## Ca3Hg (Pnma)
r2SCAN results
work of adhesion to Al(111) by r2SCAN: 1.32 J/m²
energy of the interface with Al(111) by r2SCAN: 0.25 J/m²
wetting ratio with Al(111) by r2SCAN: 0.70

## Y2Cr2C3 (C2/m)
r2SCAN results
work of adhesion to Al(111) by r2SCAN: 1.75 J/m²
energy of the interface with Al(111) by r2SCAN: 0.70 J/m²
wetting ratio with Al(111) by r2SCAN: 0.928

## CaAuGa (Pnma)
r2SCAN results
work of adhesion to Al(111) by r2SCAN: 1.13 J/m²
energy of the interface with Al(111) by r2SCAN: 0.55 J/m²
wetting ratio with Al(111) by r2SCAN: 0.60